DFT results

In3AlP4 (P-4m2), lattice fixed to that of Ga3AlP4 by GGA-PBEsol => lowest zone-center optical phonon frequency (negative if imaginary) -25.41 cm-1, average high-frequency dielectric constant 9.579, long-wavelength index of refraction (isotropic average) 3.095
In4GaBi5 (I-4m2) by PET-OMAD-S (machine-learned potential) => lowest zone-center optical phonon frequency (negative if imaginary) 24.71 cm-1
Mg2CdZnO4 (P3m1), (11-20) biaxial strain, ε = +1.2% by GGA-PBE => lowest zone-center optical phonon frequency (negative if imaginary) 53.21 cm-1
Lu3NbO7 (Cmmm) by MACE-MPA-0+D3(BJ) (machine-learned potential) => lowest zone-center optical phonon frequency (negative if imaginary) -190.1 cm-1